## bcc wolfram (111) surface, 12.9 Å film
CHGNet 0.3.0 (machine-learned potential) results
surface energy σ: 2.97 J/m2
experiment: W (bcc, Im-3m): mean surface energy 2.8 J/m²

## As2In6P3Sb (10-10) surface [P31m], 6.5 Å film
PBE results
surface energy σ: 0.45 J/m2

## ordered Sn0.75Ge0.25 (001) surface [C2/c], 7.9 Å film
PBEsol results
surface energy σ: 0.49 J/m2

## Ag2AlCu2 (110) surface [I4mm], 6.3 Å film
r²SCAN results
remark: doubtful: it includes the strain energy of another functional's geometry
surface energy σ: 1.18 J/m2

## Al12Mo (001) surface [Im-3], 7.5 Å film
MACE-MPA-0 (machine-learned potential) results
surface energy σ: 1.23 J/m2

## In3NAs2 [Imm2], (100) surface, 4.0 Å film
WC results
surface energy σ: 0.51 J/m2

## Al2Co (001) surface [I4/mmm], 16.6 Å film
PBE results
surface energy σ: 1.66 J/m2

## Cd4SSeTe2 (010) surface [Cm], 11.0 Å film
PBEsol results
surface energy σ: 0.26 J/m2

## Mo5W2 (0001) surface [R-3m], 19.0 Å film
PET-MAD-S 1.6 (machine-learned potential) results
surface energy σ: 3.33 J/m2

## ordered W0.75Mo0.25 (010) surface [Cmmm], 8.9 Å film
PBE results
remark: doubtful: it includes the strain energy of another functional's geometry
surface energy σ: 3.13 J/m2

## As3Ga2In (11-20) surface [P3m1], 4.2 Å film
SevenNet-l3i5 (machine-learned potential) results
surface energy σ: 0.40 J/m2

## B2 cobalt monosilicide (110) surface, 7.8 Å film
PBE results
remark: doubtful: it includes the strain energy of another functional's geometry
surface energy σ: 0.88 J/m2

## Cu3Sn (0001) surface [P63/mmc], 6.4 Å film
PBE results
remark: doubtful: it includes the strain energy of another functional's geometry
surface energy σ: 1.02 J/m2

## TaW2 (010) surface [Fmmm], 11.5 Å film
EAM (force field) results
surface energy σ: 2.35 J/m2

## MoTi (100) surface [Cmmm], 14.3 Å film
EAM (force field) results
surface energy σ: 2.01 J/m2

## Ti2CoCu [P21/m], (010) surface, 9.0 Å film
EAM (force field) results
surface energy σ: 1.78 J/m2

## N-phase sodium metaniobate (11-20) surface, 8.2 Å film
PBEsol results
surface energy σ: 1.05 J/m2

## silver tantalate (11-20) surface [R-3c], 5.5 Å film
r²SCAN results
remark: doubtful: it includes the strain energy of another functional's geometry
surface energy σ: 0.82 J/m2

## orthorhombic MnP [Pnma], (001) surface, 8.8 Å film
SevenNet-0 (machine-learned potential) results
surface energy σ: 1.57 J/m2

## GaSbTi (100) surface [Fdd2], 6.6 Å film
LDA results
surface energy σ: 1.52 J/m2

## PbCl2-type calcium difluoride (010) surface, 8.9 Å film
PBEsol results
surface energy σ: 0.65 J/m2
experiment: CaF2 (Fm-3m): surface energy 0.45 J/m² (experimental)

## GeHfSi3Ti (100) surface [C2], 8.6 Å film
r²SCAN results
remark: doubtful: it includes the strain energy of another functional's geometry
surface energy σ: 1.68 J/m2

## cubic dimagnesium germanide (111) surface, 11.0 Å film
rSCAN results
remark: doubtful: it includes the strain energy of another functional's geometry
surface energy σ: 0.63 J/m2

## NiWO4 [P2/c], (001) surface, 5.0 Å film
SevenNet-l3i5 (machine-learned potential) results
surface energy σ: 1.09 J/m2